DFT results

According to DFT (r2SCAN), the (001) surface of LaP5 in P21/m (ending in La over 2 P, from the bulk band edges) has a conduction band minimum below the vacuum level of 3.19 eV. According to hybrid DFT (HSE06), the (110) surface of Zn3BeTe4 in I-42m (ending in ZnBeTe2 over Te, from the bulk band edges) has a conduction band minimum below the vacuum level of 2.89 eV.